gas-phase reaction TiCl3(O2CH) → TiHCl3 + CO2 | ωB97M-V//PBE0-D3(BJ) (remark: not checked against measurements) | ΔH‡ (298 K), one step 149.4 kJ mol⁻¹ | Gibbs activation energy of the one-step reaction at 298 K and 1 bar 150 kJ mol⁻¹ | Gibbs activation energy of the one-step reaction at 500 K and 1 bar 150 kJ mol⁻¹ | Gibbs activation energy of the one-step reaction at 700 K and 1 bar 150 kJ mol⁻¹
gas-phase reaction SiCl(CH3)3 + Si(OSiH3)3 → Si(CH3)3 + SiCl(OSiH3)3, second reactant: a molecular model of an E′ centre, which is a threefold Si with an unpaired electron; surface modeled: silica | PBE0-D3(BJ)//ωB97X-D3(BJ) (remark: not checked against measurements) | enthalpy of activation at 298 K (doublet pathway, from separated reactants) 45.8 kJ mol⁻¹